Computed values

amorphous indium gallium zinc oxide with an atomic ratio of In:Ga:Zn = 1:4:1, Zn atom (bonded to 4 O at 1.91 to 2.33 Å), pristine, quenched model 3; r2SCAN (remark: such values missed their lab check; a learned potential made the glass); ⁶⁷Zn quadrupole coupling constant (C_Q) -42.2 MHz; asymmetry parameter of the nuclear quadrupole interaction 0.77